Computed values

Crystal & Case & Functional & Remark & Electronic energy of the product complex relative to the isolated reactants [kJ mol⁻¹] \\
\hline
Si-N bond breaking by acid hydrolysis (H3O⁺, aqueous) in the Si(CH3)2(NH2)-NHSiH3 cluster model of SiCN & explicit solvation by 3 further H2O, 1 mol dm⁻³ etchant, by an associative mechanism & ωB97M-V/SMD//B3LYP-D4 & this method missed its lab check & -121.1 \\